DFT results

orthorhombic PbTi2SnO6 (space group Amm2, no. 38), -1.5% uniaxial strain along [100]
functional: DD-r2SCANH
calculated smallest direct gap: 2.938 eV